* monoclinic GaInSe2 (space group Pm): SevenNet-l3i5+D3(BJ) (machine-learned potential) lowest optical phonon at the zone centre (negative if imaginary) 33.75 cm⁻¹
* triclinic Re2MoSe4 (space group P1), point defect W_Re (site 2 of 4), 1-in-8 replacement: DFT-r2SCAN lattice constant a 6.752 Å, lattice constant b 6.741 Å, lattice constant c 6.721 Å, mean distance from the doped site to its 9 nearest neighbours 2.625 Å, change in volume per atom 0.383 %
* YInN2 (space group R-3m): DFT-PBE volume 13.8 Å³ per atom
* Co2NiSi6 (space group P-3m1), As substituting for Si (next to 4 Co), 1 in 24: r2SCAN+SOC (remark: doubtful: it includes the strain energy of another functional's geometry) substitution energy 1.00 eV